| Formula | Space group | System | Theory | Remark | Result |
|---|---|---|---|---|---|
| Si | No. 227 | cleavage along a (111) plane doped with Sn at Si sites, 1.95 Sn atoms/nm² (1 per 4 primitive in-plane cells), charge-neutral supercell, cleavage plane between atomic layers 2.36 Å apart, Sn in the crystal prior to cleavage | DFT (r2SCAN) | on a k-mesh that may miss the band edges | computed band gap (with any defect levels) 0.69 eV |
| Ge | No. 227 | stretched equally in all directions within (110), thickness unconstrained | HSE06 on r²SCAN geometries | on a coarse k-mesh that may miss the band edges | band gap (at r2SCAN's highest stress) 0.00 eV |
| the Σ19 (331)[1-10] symmetric tilt grain boundary in rock-salt MgO | - | - | hybrid DFT (HSE06) | from thin grains and few k-points, so it can be tenths of an eV off | computed band gap 4.77 eV; highest occupied level relative to the bulk valence band maximum 0.01 eV; lowest empty level relative to the bulk conduction band minimum -1.77 eV |
| Al2O3 | No. 167 | corundum structure, uniaxial strain perpendicular to (11-20), in-plane lattice parameters fixed | HSE06 on r²SCAN geometries | past the first instability in r2SCAN; on a coarse k-mesh that may miss the band edges | band gap (at r2SCAN's highest stress) 5.71 eV |
| CeO2 | No. 225 | brittle cleavage parallel to the (111) crystallographic plane, cubic fluorite phase, cleavage between two adjacent O planes spaced 1.57 Å apart | DFT (r2SCAN) | on a k-mesh that may miss the band edges | computed band gap (at a rigid opening of 0.15 Å) 2.16 eV; computed band gap (at a rigid opening of 0.3 Å) 2.12 eV; computed band gap (at a rigid opening of 0.41 Å) 2.08 eV; computed band gap (at a rigid opening of 0.45 Å) 2.07 eV; computed band gap (at a rigid opening of 0.6 Å) 2.04 eV; computed band gap (at a rigid opening of 0.8 Å) 2.02 eV |
| HfO2 | No. 14 | monoclinic baddeleyite phase, a < b < c, β = 100°, [10-1] tension, all other stress components relaxed | DFT (r2SCAN) | on a k-mesh that may miss the band edges | computed band gap (at 10% tensile strain) 4.36 eV; computed band gap (at 10.4% tensile strain) 4.37 eV; computed band gap (at 11.2% tensile strain) 4.43 eV; computed band gap (at 12.5% tensile strain) 4.58 eV |
| β-Ga2O3 (-112) twin boundary | - | - | hybrid DFT (HSE06) | from thin grains and few k-points, so it can be tenths of an eV off; the two grains' band edges are offset, which narrows the gap | computed band gap 3.86 eV; highest occupied level relative to the bulk valence band maximum -0.01 eV; lowest empty level relative to the bulk conduction band minimum 0.09 eV |